DFT results

formula, space group, method, remark, energy relative to the composition-weighted average of GeSe and GeS in their R3m forms [meV atom⁻¹]
monoclinic ordered GeSe0.5S0.5, "Pm, No. 6", PET-OMAD-S (machine-learned potential), doubtful: it includes the strain energy of another functional's geometry, 5.109